DFT results

r²SCAN predicts that the (100) surface of Y2Pt2In (P4/mbm) (7.7 Å film) (remark: doubtful) has a DOS near E_F (about ±0.2 eV) of 0.649 states/eV per atom. r²SCAN gives the orthorhombic AsCrTe (100) surface (Pca21) (6.3 Å thick film) an E_vac − E_VBM of 5.26 eV.